- monoclinic ZrO$_{2}$, substitutional molybdenum impurity at the zirconium site, charge state +1, total spin 1/2, approximate point group C1: HSE06 net spin on all the Mo atoms 0.82 electrons, net spin on all the O atoms 0.15 electrons, net spin on all the Zr atoms 0.03 electrons